Simulation summary

Within ωB97M-V/C-PCM//B3LYP-D4, the aqueous cleavage of the Si-Si bond of Si(SiH3)3-SiH3 (a cluster model of silicon) by F⁻ (3 further explicit waters, etchant at 1 mol/L, direct path with no adduct) (remark: this method missed its lab check; the change with temperature is unreliable) is found to have a log10 of the Eyring rate constant per bond (s⁻¹) at 80 °C and 1 M etchant of -7.3.
Within scalar-relativistic r2SCAN, a pair of neutral Pd and I atoms in vacuum (lowest state identified, spin-unrestricted SCF) is found to have a net number of unpaired spins at a separation of 1.4 Å of 1, a net number of unpaired spins at a separation of 1.5 Å of 1, a net number of unpaired spins at a separation of 1.6 Å of 1, a net number of unpaired spins at a separation of 1.8 Å of 1, a net number of unpaired spins at a separation of 2 Å of 1 and a net number of unpaired spins at a separation of 2.2 Å of 1.